Computed values

| formula | case | method | remark | segregation energy relative to a substitutional site in bulk Mo (negative = favorable segregation) [eV] |
|---|---|---|---|---|
| Nb segregated at the Σ9 (221)[1-10] symmetric tilt grain boundary in bcc Mo | X_Mo substitutional at the GB, distance to GB plane 0.6 Å, one X atom per 0.89 nm² | r²SCAN | this method missed its lab check | -0.01 |